Simulation summary

According to G0W0 from r2SCAN (with r2SCAN's spin-orbit coupling added), Li2Sn3O7 in Pnma, no. 62 has a calculated least direct gap by G0W0 with spin-orbit coupling of 4.54 eV and a calculated excess of the least direct gap over the band gap by G0W0 with spin-orbit coupling of 0.11 eV. At the G0W0 from r2SCAN (with r2SCAN's spin-orbit coupling added) level, Sr7Mg4Cd13As16 in P3m1, no. 156 shows a calculated least direct gap by G0W0 with spin-orbit coupling of 1.06 eV and a calculated excess of the least direct gap over the band gap by G0W0 with spin-orbit coupling of 0.00 eV. At the G0W0 from r2SCAN (with r2SCAN's spin-orbit coupling added) level, CaY2Th4Se12 in P-31m, no. 162 shows a calculated least direct gap by G0W0 with spin-orbit coupling of 3.59 eV and a calculated excess of the least direct gap over the band gap by G0W0 with spin-orbit coupling of 0.18 eV. At the G0W0 from r2SCAN level, SiC in P6_3, no. 173 shows a calculated least direct gap by G0W0 with spin-orbit coupling of 4.24 eV and a calculated excess of the least direct gap over the band gap by G0W0 with spin-orbit coupling of 0.52 eV. According to G0W0 from r2SCAN (with r2SCAN's spin-orbit coupling added), Sr4SiTeSe in Cc, no. 9 has a calculated least direct gap by G0W0 with spin-orbit coupling of 1.83 eV and a calculated excess of the least direct gap over the band gap by G0W0 with spin-orbit coupling of 0.00 eV. According to G0W0 from r2SCAN (with r2SCAN's spin-orbit coupling added), La2Y3TaWO12 in C2, no. 5 has a calculated least direct gap by G0W0 with spin-orbit coupling of 2.97 eV and a calculated excess of the least direct gap over the band gap by G0W0 with spin-orbit coupling of 0.00 eV. At the G0W0 from r2SCAN (with r2SCAN's spin-orbit coupling added) level, Hg3AsSCl in P3m1, no. 156 shows a calculated least direct gap by G0W0 with spin-orbit coupling of 3.29 eV and a calculated excess of the least direct gap over the band gap by G0W0 with spin-orbit coupling of 0.25 eV. According to G0W0 from r2SCAN (with r2SCAN's spin-orbit coupling added), HfGe2O6 in C2/c, no. 15 has a calculated least direct gap by G0W0 with spin-orbit coupling of 6.98 eV and a calculated excess of the least direct gap over the band gap by G0W0 with spin-orbit coupling of 0.03 eV. According to G0W0 from r2SCAN (with r2SCAN's spin-orbit coupling added), Ag2HgSiS4 in I-42m, no. 121 has a calculated least direct gap by G0W0 with spin-orbit coupling of 1.72 eV and a calculated excess of the least direct gap over the band gap by G0W0 with spin-orbit coupling of 0.15 eV. According to G0W0 from r2SCAN (with r2SCAN's spin-orbit coupling added), Ca3MgSnTe5 in P3m1, no. 156 has a calculated least direct gap by G0W0 with spin-orbit coupling of 2.19 eV and a calculated excess of the least direct gap over the band gap by G0W0 with spin-orbit coupling of 0.71 eV. At the G0W0 from r2SCAN (with r2SCAN's spin-orbit coupling added) level, Ag2TeCl6 in R-3, no. 148 shows a calculated least direct gap by G0W0 with spin-orbit coupling of 4.02 eV and a calculated excess of the least direct gap over the band gap by G0W0 with spin-orbit coupling of 0.18 eV. At the G0W0 from r2SCAN (with r2SCAN's spin-orbit coupling added) level, MgGa2Se4 in P2/m, no. 10 shows a calculated least direct gap by G0W0 with spin-orbit coupling of 2.73 eV and a calculated excess of the least direct gap over the band gap by G0W0 with spin-orbit coupling of 0.08 eV.